## Si dangling bond (backed by two Si and one Ge) with N in place of the Si near the interface of HfO2/SiO2 on Si0.5Ge0.5(001) strained to Si, 0.6 Å into the Si0.5Ge0.5 from interface 1, the upper (001) face of Si0.5Ge0.5 against SiO2
DFT-HSE06 results
remark: one site in one model
net spin magnetic moment in charge state -1: 1 μB
d(N–Si), shortest bond of the N atom, q = -1: 1.715 Å
IAO charge of the N atom, charge state -1: -1.03 e
highest Hirshfeld atomic spin density, on Ge, q = -1: 0.33 μB